Computed values

r2SCAN+rVV10 run on orthorhombic ZrNiBi (Cmcm) finished: single-crystal elastic constant C44 = 19.6 GPa, single-crystal elastic constant C55 = 37.3 GPa, single-crystal elastic constant C66 = 3.4 GPa
r²SCAN run on orthorhombic CaYAg4 (Cmmm) finished: real part of the dielectric constant at a wavelength of 633 nm = 0.29, optical dielectric constant (imaginary part, 633 nm) = 12